DFT results

r2SCAN+rVV10 predicts that halite-type GaN with chromium replacing 25% of the host cations (fully relaxed Ga36Cr12N48 supercell, one special quasi-random structure) (remark: an electronic state is unsure) has an effective number of nearest neighbors of Ga of 6.0, a d_mean(Ga), bond length of 2.102 angstrom, an effective number of nearest neighbors of Cr of 6.0, a d_mean(Cr), bond length of 2.098 angstrom, an effective number of nearest neighbors of N of 6.0 and a d_mean(N), bond length of 2.101 angstrom.
optB86b-vdW on r2SCAN geometries gives vacancy-mediated hafnium diffusion in N1 Ta1 in P-6m2 (substitutional on the Ta site, paired with a Ta vacancy, chemical potentials limited by the elemental phases or spontaneous vacancy formation, competing compounds neglected) (remark: the same calculation in r2SCAN missed its lab check; diffusion in real samples may be far faster) a Q with thermal equilibrium vacancies (Ta-rich limit) of 7.17 eV and a Q with thermal equilibrium vacancies (N-rich limit) of 4.50 eV.
LC-ωPBE-D3(BJ)/SMD//B3LYP-D4 predicts that the aqueous cleavage of the Si-C bond of SiF3-CH2Cl (a cluster model of a low-k film, as made or after a plasma) by acid hydrolysis with H3O⁺ (3 further explicit waters, etchant at 1 mol/L, associative path) (remark: this method missed its lab check; the change with temperature is unreliable; probably too high, as the hydronium must stay beside the bond) has a log10 of the Eyring rate constant per bond (s⁻¹) at 80 °C and 1 M etchant of -15.3 and a log10 of the Eyring rate constant per bond (s⁻¹) at 160 °C and 1 M etchant of -12.0.
r2SCAN on r2SCAN+rVV10 geometries predicts that an O atom (bonded to C, and to 2 Hf of the surface) of intact adsorbed Mo(CO)6 on bare, unpassivated (001) surface of the monoclinic polymorph of HfO2 (coverage 0.95 × 10¹⁴ cm⁻²) (remark: the surface is metastable, as it has a lower form; a bond of the surface opens) has a ground-state Bader charge of O of -1.31 e, a Bader atomic charge q(O) in the core-hole final state, hole charge counted of -0.79 e and a Bader electrons gained by the adsorbate upon core-hole creation (overestimates the charge transfer) of 0.26.
LAK on r2SCAN geometries gives an O atom (bonded to 3 In and 1 Zn; 3.01 Å from the defect) at an O vacancy (charge 0; the missing O was bonded to 2 In, 1 Ga and 1 Zn; nearest metals Ga at 1.5 Å, In at 2.1 Å, In at 2.6 Å, Zn at 2.9 Å and Zn at 3.0 Å) in amorphous In-Ga-Zn oxide (In:Ga:Zn = 3:2:1) (remark: such values missed their lab check; a learned potential made the glass; the sign means little, as η is near 1) a ¹⁷O NMR quadrupolar coupling parameter C_Q of 2.60 MHz.
HISS predicts that Al on Si's site next to interstitial F in α-quartz SiO2 in P3221 (net spin 1 μB at charge +1 and 0 μB at charge 0) (remark: the same atoms are lower as another defect; from an extrapolated curve; such values missed their lab check) has a Franck–Condon energy E_FC in final charge state +1, from the ground-state geometry of initial charge state 0 of 1.26 eV and a HR factor, q = +1, starting at the q = 0 geometry of 25.
DFT-r2SCAN predicts that a Ga atom (bonded to 4 O; to 5 O without the defect; 3.36 Å from the defect) at interstitial H (charge -1; as a hydroxyl; nearest metals Zn at 2.5 Å, Zn at 2.6 Å, In at 2.7 Å, In at 2.8 Å and In at 3.1 Å) in amorphous In-Ga-Zn oxide (In:Ga:Zn = 1:3:6) (remark: not checked against measurements; a learned potential made the glass; metals trap two of the electrons, and in HSE06 such forms are almost never as stable as charge +1; without the cell's charged background, about 0.2 eV higher per unit of positive charge; with the core hole its sign may differ) has an initial-state contribution to the Ga 1s binding energy shift from the average over Ga atoms in the defect-free film of -0.01 eV and an initial-state chemical shift of the Ga 1s XPS binding energy from the same atom's defect-free value of 0.12 eV.
DFT-r2SCAN predicts that a Zn atom (bonded to 4 O; 3.32 Å from the defect) at an O vacancy holding one H (charge -1; as H on metal; the missing O was bonded to 3 Ga; nearest metals Ga at 1.5 Å, Ga at 1.9 Å, Ga at 2.0 Å, Zn at 2.5 Å and Zn at 3.4 Å) in a-GaZnO (Ga:Zn = 1:2) (remark: such values missed their lab check; a learned potential made the glass; it may ionize in a larger cell; metals trap two of the electrons, and in HSE06 such forms are almost never as stable as charge +1) has a ⁶⁷Zn quadrupolar coupling constant C_Q of 17.3 MHz and an asymmetry parameter η of the electric field gradient tensor of 0.42.
rev-vdW-DF2 predicts that CH2CH2OH adsorbed on Ru(0001) precovered with 2.0 CH2CHCHCH2 per nm² (1.02 nm² cell) (remark: this method missed its lab check on clean surfaces) has a ΔE_form with CH4, H2O and H2 gases as the energy reference of 1.44 eV and a weakening of adsorption relative to the clean surface (positive if weaker) of 0.25 eV.
r2SCAN+rVV10 gives a 3-atom Re cluster on bare GaN(10-10) (lowest form found, unreacted with the surface) (remark: this method missed its lab check; rests on an intact structure that is metastable against reacting with the surface) a cluster binding energy per atom vs. separated adatoms on the surface (positive = bound) of 1.50 eV and an E_(N−1) + E_1 − E_N (adsorbed clusters and isolated adatom) of 2.02 eV.
HSE06 ΔSCF on r2SCAN geometries gives the (Si_Ga + Be_Ga) complex in zinc-blende GaAs (charge 0, atom: As with 1 Be at 2.34 Å, 1 Si at 2.39 Å and 2 Ga at 2.48 Å, 2.3 Å from the defect) (remark: such values missed their lab check; one k-point can split like atoms by about 0.3 eV) a ΔBE(As 3d) vs. defect-free bulk of 0.17 eV.
DFT-HSE06 predicts that Pd_Ga in ordered Ga0.125Al0.875N in Cm (alloy with ordered site occupancies) has an emission bandwidth at 300 K for electron capture by a center of charge 0 of 0.53 eV.
DFT-r2SCAN predicts that an O atom (bonded to 2 Ga and 1 Zn; 3.27 Å from the defect) at interstitial H (charge +1; as a hydroxyl; nearest metals Ga at 2.4 Å, Ga at 2.5 Å, Ga at 2.5 Å, Zn at 3.0 Å and Ga at 3.1 Å) in a-GaZnO (Ga:Zn = 5:1) (remark: such values missed their lab check; a learned potential made the glass) has a ¹⁷O NMR quadrupolar coupling parameter C_Q of -4.52 MHz and an asymmetry parameter η of the electric field gradient tensor of 0.83.
DFT-PBEsol predicts that diffusion of the interstitial O along the coincidence interface of Al3Sc(111) with Ti(0001) (1:4 surface cells in registry, relative rotation 0°, titanium strained by -1.6% and -1.6%) (remark: the same calculation in r2SCAN missed its lab check; an idealized interface; the defect probably lies lower away from the interface) has an E_segr vs the same defect in bulk Al3Sc (<0 = bound) of -1.63 eV.
DFT (LDA) gives an antiparallel bilayer of CdI2-type ZnCl2 on PtS2 with AbC BaC stacking (site letters run upward, cations lowercase and anions uppercase, layers constrained to equal in-plane lattice constants) (remark: not checked against measurements) a stacking energy with respect to AbC AcB of -0.32 meV per unit cell, a vdW gap d_vdW (atomic plane to atomic plane) of 2.959 angstrom, a ΔV (top vacuum − bottom vacuum) of 150.9 mV, a rigid-layer shear mode frequency of 17.0 1/cm and a rigid-layer LBM frequency of 32.7 1/cm.
ωB97M-V/SMD//B3LYP-D4 gives the intermediate in the aqueous cleavage of the Si-Br bond of Si(SiH3)3-Br (a cluster model of silicon after a halogen's etch) by HF2⁻ (no further explicit waters, etchant at 1 mol/L, associative path; at this point: adduct) a Wiberg bond order (WBO) of the silicon–bromine bond to the leaving group of 0.27, an intrinsic atomic orbital (IAO) charge on the Si center of 0.42 e, an IAO charge on the leaving Br of -0.68 e and a WBI(Si–F, new bond) of 0.43.